adsorbate-free Si(001)-(2×1), reaction H2O(g) → OH* + H* (dissociative adsorption) at the two atoms of one dimer (bare Si and bare Si), A = 2.36 nm² per surface cell by HSE06-D3(BJ)//r2SCAN+rVV10 (remark: r2SCAN+rVV10 missed its lab check on barriers) -> activation barrier (from the adsorbed state) 0.46 eV, transition-state energy (relative to the separated reactants) -0.43 eV, reverse barrier 2.09 eV
MoF6(a) → MoF5(a) + F(a) on the Mo(110) surface with a preadsorbed silicon density of 10.7 atoms/nm², in-plane cell area 1.12 nm² by RPBE//rev-vdW-DF2 (remark: the surface itself rearranges; only an estimate, as no saddle converged; the clean surface's value is doubtful; further bonds break past the saddle; the top lies below the separated reactants or products) -> energy of the transition state less that on the clean surface, both relative to the gas -0.14 eV
Ir [Fm-3m], freestanding 0.67 nm (111) film, 3 atomic planes, ordered array of 7.8 O adatoms per nm² on the upper surface, at 300 K, current flow in the [1-21] direction by PBEsol + non-self-consistent spin-orbit coupling on rescaled r2SCAN geometries (remark: not checked against measurements; functionals differ widely on its moments) -> ballistic conductance per width 12.4 G₀/nm, ballistic conductance per cross-sectional area 1.45 ×10¹⁵ S/m², ratio to the bulk's ballistic conductance per area 0.756, ratio to the bulk's conductivity (at the same constant relaxation time) 0.414, ratio to the clean film's ballistic conductance (along the same crystal direction) 0.734
monoclinic (P21/c) ZrO2 with Zn on 3.12% of the cation sites and compensating vacancies on 1.56% of the O sites, clamped to the polar phase's (001) plane at 0% biaxial strain, in its own lowest orientation, one quasi-random Zr31ZnO63 cell by r2SCAN+rVV10 -> mean Born effective charge of Zn 2.49 e, mean Born effective charge of Zr 5.27 e, mean Born effective charge of O -2.64 e
gas-phase dissociation HfF(NMe2)2 → HfF(NMe2) + NMe2 by ωB97M-V//ωB97X-D3(BJ) (remark: not checked against measurements) -> bond dissociation energy at 0 K 3.72 eV
the gas-phase reaction InF3 + H2O → InF2(OH) + HF by PBE0-D3(BJ) (remark: not checked against measurements) -> reaction enthalpy at 298 K 18.5 kJ/mol, reaction entropy at 298 K and 1 bar 7 J/(mol K)
the reaction Ru(CH2CHCHCH2)(CO)3* + O* → Ru(CH2CHCHCH2)(CO)2* + CO2* on Ru(0001) by harmonic transition-state theory on r2SCAN+rVV10//rev-vdW-DF2 (remark: the same calculation in rev-vdW-DF2 missed its lab check on barriers; the saddle is only one stage's, and another may be higher; DFT didn't follow the whole path) -> log10 of the forward rate constant in s⁻¹ (200 °C, per site at unit coverages) -12.6, log10 of the forward rate constant in s⁻¹ (300 °C, per site at unit coverages) -8.0, log10 of the forward rate constant in s⁻¹ (400 °C, per site at unit coverages) -4.8, log10 of the backward rate constant in s⁻¹ (300 °C, per site at unit coverages) 6.1
amorphous InGaZnO4 of low density (5.53 g/cm³), O atom (bonded to 1 Ga and 2 Zn at 1.85 to 1.91 Å), defect-free, quenched sample 8 by r2SCAN with semicore states (remark: such values missed their lab check; a learned potential made the glass; the sign means little, as η is near 1) -> quadrupole coupling C_Q of ¹⁷O 5.19 MHz
cubic BAs [F-43m], Ge_B, q = +1, no scattering by free electrons or holes by r2SCAN + T-matrix and Boltzmann transport (remark: this method missed its lab check on dopants that give free carriers) -> lattice thermal conductivity at 300 K (1e17 defects/cm³) 1430 W/(m K), lattice thermal conductivity at 300 K (1e18 defects/cm³) 1240 W/(m K), lattice thermal conductivity at 300 K (1e19 defects/cm³) 640 W/(m K), lattice thermal conductivity at 300 K (1e20 defects/cm³) 194 W/(m K), lattice thermal conductivity at 300 K (1e21 defects/cm³) 65.7 W/(m K)
RuSi [Pm-3m], Si_Ru by PBEsol + dilute-defect thermodynamics (remark: not checked against measurements) -> effective formation energy at low temperature (stoichiometric crystal) 2.94 eV
cleavage of chlorine from surface-bound RuCl4, with RuCl3 and Cl both staying adsorbed, on RuAl(100) terminated by aluminum by RPBE//rev-vdW-DF2 -> activation barrier from the adsorbed reactant 0.47 eV, energy of the transition state relative to the gas-phase reactant -5.03 eV
cubic Sc2O3 [Ia-3], vacancy of Sc, charge -3, on the Sc site with 6 O at 2.12 Å by DFT (r2SCAN) (remark: such values missed their lab check) -> initial-state O 1s binding-energy shift from the perfect crystal (mean over 6 atoms 2.4 Å from the defect's centre) -1.32 eV
clean W(110), reaction HfCl4 → HfCl3* + Cl* at a full inhibitor layer of acetylacetone (enol) (bound by Hacac → C5H7O2* + ½ H2; 2.7 per nm²), less one molecule per cell,, A = 1.48 nm² per cell by r2SCAN+rVV10 -> Bader charge of the reacting Hf atom at the transition state 1.88 e, Bader charge of the reacting Cl atom at the transition state -0.67 e
gaseous BrF2, name: bromine difluoride by r2SCAN-D4//ωB97X-D3(BJ) (remark: not checked against measurements) -> vertical ionization energy 11.68 eV, adiabatic ionization energy 10.76 eV, vertical electron affinity 3.35 eV, adiabatic electron affinity 4.31 eV, anion vertical detachment energy 4.42 eV
Ti at the coincidence interface of Cu(001) with TiN(001), one solute atom per 0.83 nm², matched at 13:9 surface cells, rotated by 33.7°, TiN strained by 1.5% and 1.5% by DFT (r2SCAN) (remark: not checked against measurements; an idealized interface, with no sites tried inside the TiN) -> free-surface segregation energy from a substitutional site in bulk Cu (negative if bound) (solute on the Cu fracture surface) 0.12 eV
amorphous HfO2 surface with an OH density of 6.7 nm⁻², reaction O-H* + Hf(NMe2)4 → O-Hf(NMe2)3* + HNMe2 (Hf(NMe2)4 = tetrakis(dimethylamido)hafnium) at a full inhibitor layer of pyrrole (bound by pyrrole + OH* → C4H4N* + H2O; 3.3 per nm²), A = 1.19 nm² per cell by r2SCAN+rVV10 (remark: not checked against measurements; one patch of a glass that a learned potential made) -> reaction energy (from the separated reactants to the adsorbed products) -0.40 eV, reaction energy (from the separated reactants to the separated products) -0.94 eV
tetragonal P42/nmc Hf0.5Zr0.5O2 co-doped with Ta on 3.12% of cation sites and N on 1.56% of anion sites, stress-free, Zr16Hf15TaO63N SQS supercell, one configuration by r2SCAN+rVV10 -> volume per cation site 33.29 Å³
the gas-phase dissociative ionization e⁻ + H2S2 → HSS + H⁺ + 2 e⁻, parent molecule: disulfane by r2SCAN-D4//ωB97X-D3(BJ) (remark: not checked against measurements) -> thermochemical threshold energy at 0 K 16.54 eV
gaseous SiHEt3, name: triethylsilane by binary-encounter-Bethe (BEB) theory on Hartree-Fock orbitals with an ωB97M-V threshold (remark: not checked against measurements) -> total electron-impact ionization cross section at 70 eV 20.4 Å², total electron-impact ionization cross section at 100 eV 19.7 Å², total electron-impact ionization cross section at 200 eV 15.3 Å², total electron-impact ionization cross section at 500 eV 8.85 Å², total electron-impact ionization cross section at 1000 eV 5.33 Å²
a-In–Ga–Zn–O with cation ratio In:Ga:Zn = 1:3:6, Ga atom (neighbours O at 1.75, 1.76 and 1.77 Å; nearest metal Zn at 3.01 Å; 2.41 Å from the defect) at an O vacancy (charge +2; the missing O was bonded to 2 Ga and 2 Zn; nearest metals Zn at 2.4 Å, Ga at 2.4 Å, Zn at 2.5 Å, Ga at 3.0 Å and Zn at 3.1 Å) by HSE06 on r2SCAN geometries (remark: such values missed their lab check; a learned potential made the glass) -> quadrupole coupling C_Q of ⁷¹Ga 69.3 MHz, field-gradient asymmetry η 0.08
a-In–Ga–Zn–O with cation ratio In:Ga:Zn = 2:1:2, Zn atom (with a share of the trapped electrons; neighbours O at 1.96, 1.99 and 2.30 Å; nearest metal Zn at 2.42 Å; 3.77 Å from the defect) at interstitial H (charge -1; as a hydroxyl; nearest metals Zn at 2.6 Å, In at 2.7 Å, In at 2.7 Å, In at 2.8 Å and Zn at 3.0 Å) by LAK ΔSCF on r2SCAN geometries (remark: not checked against measurements; a learned potential made the glass; metals trap two of the electrons, and in HSE06 such forms are almost never as stable as charge +1; includes a lasting rearrangement of the glass; without the cell's charged background, about 0.2 eV higher per unit of positive charge) -> core-level Zn 2p binding-energy shift (relative to its element's mean in the defect-free film) 0.24 eV
a-In–Ga–Zn–O with cation ratio In:Ga:Zn = 1:2:1, Zn atom (neighbours O at 1.86, 1.87 and 1.94 Å; nearest metal Zn at 2.78 Å; 2.64 Å from the defect) at interstitial H (charge 0; as H on metal; nearest metals Zn at 1.7 Å, Zn at 2.6 Å, Ga at 2.9 Å, Ga at 3.2 Å and Zn at 3.3 Å) by HSE06 on r2SCAN geometries (remark: a learned potential made the glass; the structure isn't a minimum in HSE06; the isotropic part lacks core polarization; this form is never the stable one in HSE06) -> isotropic ⁶⁷Zn hyperfine coupling -16.3 MHz, principal ⁶⁷Zn hyperfine value (smallest in size) -16.0 MHz, principal ⁶⁷Zn hyperfine value (middle in size) -16.2 MHz, principal ⁶⁷Zn hyperfine value (largest in size) -16.8 MHz
amorphous Si3N4 with surface densities of 4.3 NH2 and 4.3 NH per nm², bis(ethylcyclopentadienyl)ruthenium adsorbed, surface cell area 1.16 nm², p = 10 Pa by transition-state theory on ωB97M-V//r2SCAN+rVV10 (remark: not checked against measurements; crowded by its periodic images; one patch of a glass that a learned potential made; the slab has a lower form) -> log10 of the equilibrium fractional coverage by the intact molecule, ignoring reactions (250 °C) -4.5
aqueous conversion of [In(NH3)(H2O)5]³⁺ (octahedral, singlet) to [In(NH3)(H2O)6]³⁺ (pentagonal bipyramidal, singlet), liquid water as the balancing species by r2SCAN-D4/SMD//B3LYP-D4 with no outer waters (remark: not checked against measurements) -> standard Gibbs energy change at 25 °C 15.0 kJ/mol